Calculated properties

WReO6 (P4/mmm), +3% uniaxial strain along [001], other dimensions held
functional: DFT-PBEsol
average nearest-neighbour interatomic distance: 1.900 Å
shortest O–X distance (X in the first shell): 1.879 Å
maximum first-shell O–neighbour separation r_max: 1.949 Å

aluminium tantalate (Cmmm), +2% biaxial strain in the (100) plane, other dimensions held
functional: DFT-PBE
average nearest-neighbour interatomic distance: 1.988 Å
shortest Al–X distance (X in the first shell): 1.963 Å
maximum first-shell Al–neighbour separation r_max: 2.040 Å

TaHfMoC3 (P3m1), on the lattice of TaWMoC3
functional: DFT-PBE
average nearest-neighbour interatomic distance: 2.192 Å
Hf-site bond length averaged over the 6 nearest neighbours: 2.247 Å

PdCo3 (Pm-3m), on the lattice of PdCu3
functional: DFT-PBEsol
average nearest-neighbour interatomic distance: 2.585 Å
Co-site bond length averaged over the 12 nearest neighbours: 2.585 Å